Relaxed structures from a DFT study of the step InMe3 → InMe2* + Me* on bare Ru(0001)

They can include metastable forms, forms that only their symmetry keeps from distorting, and reference structures, such as a clean host or a free molecule. Many lattices were held, and may come from another functional. Learned potentials proposed many of the starting structures, and made any amorphous part.

A slab (3 C, 9 H, 1 In and 64 Ru atoms), relaxed in r2SCAN+rVV10 with the first 32 atoms held:
77
Lattice="10.788 0 0 -5.394 9.3427 0 0 0 21" pbc="T T F"
Ru 0 1.557 4.75
Ru 2.697 1.557 4.75
Ru 5.394 1.557 4.75
Ru 8.091 1.557 4.75
Ru -1.348 3.893 4.75
Ru 1.348 3.893 4.75
Ru 4.045 3.893 4.75
Ru 6.743 3.893 4.75
Ru -2.697 6.228 4.75
Ru 0 6.228 4.75
Ru 2.697 6.228 4.75
Ru 5.394 6.228 4.75
Ru -4.045 8.564 4.75
Ru -1.348 8.564 4.75
Ru 1.348 8.564 4.75
Ru 4.045 8.564 4.75
Ru 1.348 0.779 6.876
Ru 4.045 0.779 6.876
Ru 6.743 0.779 6.876
Ru 9.44 0.779 6.876
Ru 0 3.114 6.876
Ru 2.697 3.114 6.876
Ru 5.394 3.114 6.876
Ru 8.091 3.114 6.876
Ru -1.348 5.45 6.876
Ru 1.348 5.45 6.876
Ru 4.045 5.45 6.876
Ru 6.743 5.45 6.876
Ru -2.697 7.786 6.876
Ru 0 7.786 6.876
Ru 2.697 7.786 6.876
Ru 5.394 7.786 6.876
Ru 0.008 1.548 8.999
Ru 2.697 1.557 8.992
Ru 5.401 1.558 9
Ru 8.107 1.558 8.995
Ru -1.342 3.888 8.999
Ru 1.358 3.886 9.001
Ru 4.057 3.884 8.997
Ru 6.75 3.884 8.996
Ru -2.693 6.234 8.985
Ru 0.006 6.217 9.005
Ru 2.71 6.234 8.986
Ru 5.404 6.223 9.003
Ru -4.031 8.561 9.005
Ru -1.343 8.557 9.002
Ru 1.361 8.555 9
Ru 4.05 8.562 9.001
Ru 1.341 0.782 11.049
Ru 9.456 0.78 11.048
Ru 2.697 3.114 11.044
Ru 8.1 3.115 11.045
Ru 5.4 3.154 11.047
Ru 4.052 5.447 11.043
Ru 6.743 5.447 11.043
Ru -2.725 7.764 11.049
Ru 2.735 7.768 11.047
Ru 5.398 7.783 11.049
Ru 4.068 0.767 11.074
Ru 6.728 0.767 11.072
Ru 0.005 3.095 11.059
Ru -1.359 5.445 11.055
Ru 1.37 5.442 11.053
Ru 0.004 7.805 11.091
C 5.392 0.035 12.777
H 4.5 0.565 13.196
H 6.285 0.564 13.192
H -0.002 8.366 13.242
In 0.006 5.008 13.442
H -2.523 5.742 14.301
H 2.528 5.828 14.255
H -2.296 3.994 14.51
H 2.318 4.095 14.575
C -1.828 4.972 14.639
C 1.839 5.075 14.639
H -1.565 5.13 15.688
H 1.57 5.295 15.674

A slab (3 C, 9 H, 1 In and 64 Ru atoms), relaxed in rev-vdW-DF2 with the first 32 atoms held:
77
Lattice="10.788 0 0 -5.394 9.3427 0 0 0 21" pbc="T T F"
Ru 0 1.557 4.75
Ru 2.697 1.557 4.75
Ru 5.394 1.557 4.75
Ru 8.091 1.557 4.75
Ru -1.348 3.893 4.75
Ru 1.348 3.893 4.75
Ru 4.045 3.893 4.75
Ru 6.743 3.893 4.75
Ru -2.697 6.228 4.75
Ru 0 6.228 4.75
Ru 2.697 6.228 4.75
Ru 5.394 6.228 4.75
Ru -4.045 8.564 4.75
Ru -1.348 8.564 4.75
Ru 1.348 8.564 4.75
Ru 4.045 8.564 4.75
Ru 1.348 0.779 6.876
Ru 4.045 0.779 6.876
Ru 6.743 0.779 6.876
Ru 9.44 0.779 6.876
Ru 0 3.114 6.876
Ru 2.697 3.114 6.876
Ru 5.394 3.114 6.876
Ru 8.091 3.114 6.876
Ru -1.348 5.45 6.876
Ru 1.348 5.45 6.876
Ru 4.045 5.45 6.876
Ru 6.743 5.45 6.876
Ru -2.697 7.786 6.876
Ru 0 7.786 6.876
Ru 2.697 7.786 6.876
Ru 5.394 7.786 6.876
Ru 0.007 1.549 9.005
Ru 2.695 1.558 8.998
Ru 5.4 1.559 9.006
Ru 8.106 1.559 9.001
Ru -1.344 3.888 9.005
Ru 1.358 3.887 9.006
Ru 4.055 3.885 9.002
Ru 6.749 3.884 9.002
Ru -2.695 6.235 8.991
Ru 0.005 6.219 9.01
Ru 2.709 6.235 8.992
Ru 5.402 6.223 9.009
Ru -4.032 8.562 9.01
Ru -1.345 8.558 9.008
Ru 1.359 8.556 9.007
Ru 4.048 8.563 9.007
Ru 1.343 0.781 11.066
Ru 4.064 0.77 11.09
Ru 6.73 0.769 11.087
Ru 9.454 0.78 11.064
Ru 0.005 3.098 11.075
Ru 2.698 3.114 11.061
Ru 8.097 3.114 11.061
Ru 5.399 3.153 11.065
Ru -1.359 5.448 11.07
Ru 1.366 5.445 11.069
Ru 4.05 5.447 11.059
Ru 6.743 5.447 11.059
Ru -2.725 7.766 11.067
Ru 0.003 7.804 11.106
Ru 2.734 7.769 11.064
Ru 5.397 7.783 11.065
C 5.393 0.036 12.792
H 4.495 0.568 13.215
H 6.293 0.567 13.212
H 0 8.358 13.26
In 0.002 5.013 13.467
H -2.538 5.745 14.335
H 2.533 5.845 14.284
H 8.484 3.981 14.546
H 2.322 4.096 14.613
C -1.84 4.969 14.68
C 1.845 5.085 14.678
H -1.565 5.129 15.733
H 1.564 5.311 15.718

A slab (3 C, 9 H, 1 In and 64 Ru atoms), relaxed in PBEsol with the first 32 atoms held:
77
Lattice="10.788 0 0 -5.394 9.3427 0 0 0 21" pbc="T T F"
Ru 0 1.557 4.75
Ru 2.697 1.557 4.75
Ru 5.394 1.557 4.75
Ru 8.091 1.557 4.75
Ru -1.348 3.893 4.75
Ru 1.348 3.893 4.75
Ru 4.045 3.893 4.75
Ru 6.743 3.893 4.75
Ru -2.697 6.228 4.75
Ru 0 6.228 4.75
Ru 2.697 6.228 4.75
Ru 5.394 6.228 4.75
Ru -4.045 8.564 4.75
Ru -1.348 8.564 4.75
Ru 1.348 8.564 4.75
Ru 4.045 8.564 4.75
Ru 1.348 0.779 6.876
Ru 4.045 0.779 6.876
Ru 6.743 0.779 6.876
Ru 9.44 0.779 6.876
Ru 0 3.114 6.876
Ru 2.697 3.114 6.876
Ru 5.394 3.114 6.876
Ru 8.091 3.114 6.876
Ru -1.348 5.45 6.876
Ru 1.348 5.45 6.876
Ru 4.045 5.45 6.876
Ru 6.743 5.45 6.876
Ru -2.697 7.786 6.876
Ru 0 7.786 6.876
Ru 2.697 7.786 6.876
Ru 5.394 7.786 6.876
Ru 0.008 1.548 8.98
Ru 2.695 1.558 8.972
Ru 5.401 1.56 8.979
Ru 8.106 1.559 8.976
Ru -1.343 3.888 8.982
Ru 1.358 3.887 8.983
Ru 4.055 3.884 8.978
Ru 6.75 3.883 8.977
Ru -2.694 6.235 8.967
Ru 0.006 6.218 8.984
Ru 2.709 6.235 8.97
Ru 5.402 6.223 8.983
Ru -4.031 8.562 8.985
Ru -1.345 8.556 8.982
Ru 1.361 8.554 8.981
Ru 4.048 8.563 8.983
Ru 1.34 0.782 11.013
Ru 4.068 0.767 11.04
Ru 6.725 0.766 11.038
Ru 9.455 0.779 11.012
Ru 0.004 3.099 11.023
Ru 2.698 3.114 11.01
Ru 8.098 3.116 11.011
Ru 5.398 3.156 11.012
Ru -1.36 5.444 11.022
Ru 1.367 5.442 11.021
Ru 4.051 5.447 11.007
Ru 6.742 5.446 11.006
Ru -2.728 7.764 11.015
Ru 2.736 7.768 11.014
Ru 5.397 7.784 11.012
Ru 0.003 7.809 11.059
C 5.392 0.034 12.677
H 4.488 0.573 13.104
H 6.299 0.571 13.099
H -0.002 8.353 13.156
In 0.003 5.015 13.388
H 2.628 5.587 14.104
H -2.587 5.579 14.203
C -1.776 4.986 14.648
C 1.82 5.029 14.598
H -2.098 3.935 14.727
H 2.127 3.978 14.722
H -1.502 5.375 15.642
H 1.575 5.473 15.576
